First-principles data

| crystal | case | theory | remark | result |
|---|---|---|---|---|
| P in place of one Ti atom 5.1 Å below the Si/Ti-terminated TiSi(210) surface | axes b < c < a, P relaxes off the site | rev-vdW-DF2 | this method missed its lab check on pure metals | substitutional incorporation energy (P source: gaseous PH3 minus 3/2 H2, Ti sink: crystalline Ti) 3.17 eV |
| Ti substituting for one Rh atom at a depth of 1.8 Å in Rh(100) | - | BEEF-vdW on rescaled rev-vdW-DF2 geometries | the same calculation in rev-vdW-DF2 missed its lab check on pure metals | substitution energy of Ti for Rh relative to bulk Ti and bulk Rh -2.65 eV; E_segr from a like site at 3.7 Å depth to this site (negative if exothermic) -0.45 eV |
| N substituting for one Ru atom at a depth of 4.6 Å in Ru(10-10) | off-site relaxation of N | rev-vdW-DF2 | this method missed its lab check on pure metals | substitutional incorporation energy (N source: gaseous NH3 minus 3/2 H2, Ru sink: crystalline Ru) 4.04 eV |
| Si-terminated CoSi2(111) slab with Br substituted at one Si site 1.5 Å below the surface | - | r2SCAN+rVV10 on rescaled rev-vdW-DF2 geometries | the same calculation in rev-vdW-DF2 missed its lab check on pure metals; the thin clean slab is slightly more stable with its upper planes slid; metastable, as the impurity lies over 1 eV lower away from the site | substitution energy of Br for Si (Br referenced to gas-phase HBr minus ½ H2, Si to solid Si) 3.58 eV; E_segr from a like site at 6.1 Å depth to this site (negative if exothermic) -0.12 eV |
| substitutional I at a top-layer Si site of the Si-terminated TaSi2(10-12) surface | off-site relaxation of I | BEEF-vdW on rescaled rev-vdW-DF2 geometries | the same calculation in rev-vdW-DF2 missed its lab check on pure metals | substitution energy of I for Si (I referenced to gas-phase HI minus ½ H2, Si to solid Si) -0.94 eV; E_segr from a like site at 4.2 Å depth to this site (negative if exothermic) -4.97 eV |
| B substituting for one Mo atom at a depth of 4.6 Å in Mo(100) | - | RPBE on rescaled rev-vdW-DF2 geometries | the same calculation in rev-vdW-DF2 missed its lab check on pure metals | substitutional incorporation energy (B source: gaseous BH3 minus 3/2 H2, Mo sink: crystalline Mo) 1.47 eV |
| P_Ir defect 0.3 Å beneath the Al/Ir-terminated (110) surface of IrAl | off-site relaxation of P | r2SCAN+rVV10 on rescaled rev-vdW-DF2 geometries | the same calculation in rev-vdW-DF2 missed its lab check on pure metals | substitutional incorporation energy (P source: gaseous PH3 minus 3/2 H2, Ir sink: crystalline Ir) 0.94 eV; E_segr from a like site at 4.4 Å depth to this site (negative if exothermic) -2.61 eV |
| Mo_Si defect 2.5 Å beneath the Ni/Si-terminated (111) surface of NiSi | crystal axes b, a, c in order of increasing length | r2SCAN+rVV10 on rescaled rev-vdW-DF2 geometries | the same calculation in rev-vdW-DF2 missed its lab check on pure metals; a whole plane shifted sideways, so it may depend on the slab's size | substitution energy of Mo for Si relative to bulk Mo and bulk Si 2.22 eV; E_segr from a like site at 4.9 Å depth to this site (negative if exothermic) -0.58 eV |
| Ru in place of one Cu atom 1.8 Å below the Cu(100) surface | - | rev-vdW-DF2 | this method missed its lab check on pure metals | substitution energy of Ru for Cu relative to bulk Ru and bulk Cu 1.05 eV; E_segr from a like site at 5.4 Å depth to this site (negative if exothermic) 0.08 eV |
| substitutional B at a top-layer Sc site of the Sc-terminated ScSi(010) surface | axes c < a < b, B relaxes off the site | RPBE on rescaled rev-vdW-DF2 geometries | the same calculation in rev-vdW-DF2 missed its lab check on pure metals | substitutional incorporation energy (B source: gaseous BH3 minus 3/2 H2, Sc sink: crystalline Sc) 2.43 eV |
| Si-terminated NiSi2(111) slab with Ge substituted at one Si site 4.6 Å below the surface | - | rev-vdW-DF2 | this method missed its lab check on pure metals | substitution energy of Ge for Si relative to bulk Ge and bulk Si 0.43 eV |
| Mg substituting for one W atom at a depth of 4.6 Å in W(100) | - | r2SCAN+rVV10 on rescaled rev-vdW-DF2 geometries | the same calculation in rev-vdW-DF2 missed its lab check on pure metals | substitution energy of Mg for W relative to bulk Mg and bulk W 1.77 eV |
| Cl substituting for one Pd atom at a depth of 4.5 Å in Pd(111) | - | BEEF-vdW on rescaled rev-vdW-DF2 geometries | the same calculation in rev-vdW-DF2 missed its lab check on pure metals | substitution energy of Cl for Pd (Cl referenced to gas-phase HCl minus ½ H2, Pd to solid Pd) 2.04 eV |
| Sb substituting for one Ta atom at a depth of 4.6 Å in Ta(110) | - | rev-vdW-DF2 | this method missed its lab check on pure metals | substitutional incorporation energy (Sb source: gaseous SbH3 minus 3/2 H2, Ta sink: crystalline Ta) -1.65 eV |
| Pt in place of one Nb atom 1.2 Å below the Si-terminated NbSi2(10-12) surface | - | r2SCAN+rVV10 on rescaled rev-vdW-DF2 geometries | the same calculation in rev-vdW-DF2 missed its lab check on pure metals | substitution energy of Pt for Nb relative to bulk Pt and bulk Nb 0.26 eV; E_segr from a like site at 4.1 Å depth to this site (negative if exothermic) -1.39 eV |
| one nickel atom incorporated on the molybdenum sublattice of tetragonal MoSi2 at 1.1 Å below the silicon-terminated (112) face | - | r2SCAN+rVV10 on rescaled rev-vdW-DF2 geometries | the same calculation in rev-vdW-DF2 missed its lab check on pure metals; metastable, as a structure with a displaced host atom lies lower | substitutional incorporation energy of Ni from its ferromagnetic elemental solid, with the displaced Mo placed in solid Mo 1.38 eV; E_segr from a like site at 5.0 Å depth to this site (negative if exothermic) -0.77 eV |